formula & symmetry & system & functional & result \\
\hline
Al6Te2Se3S & P3m1 & +1% biaxial strain in the (0001) plane & GLLB-SC & reciprocal of the direction-averaged inverse hole effective mass 0.365 m_e \\
Zn2STe & I-42d & - & evGW0@PBEsol & calculated direct gap Eg,dir 2.770 eV \\
KLiZnTe₂ & I-4m2 & - & PET-OMAD-S (machine-learned potential) & cell volume per atom 27.5 Å³/atom \\
Ce₂Cu₂Cd & Immm & - & PBEsol & magnetization M 0.30 μB per atom \\
ZrPd₂O₆ & P-31m & - & PBEsol+DMFT & largest long-lived d-shell local moment in the paramagnetic state 0.000 μB; max. instantaneous d moment 1.096 μB \\
In5P2Sb3 & Imm2 & - & rMS-RPBEl & calculated band gap Eg 0.00 eV \\
PbCdSnTe₃ & P3m1 & under biaxial strain of +1.2% in the (0001) plane & PBEsol & cell volume per atom 30.7 Å³/atom \\
Fe₅Pt₄Ni & P4/mmm & -1.5% axial strain in the [001] direction & HSE06 & cell volume per atom 13.7 Å³/atom \\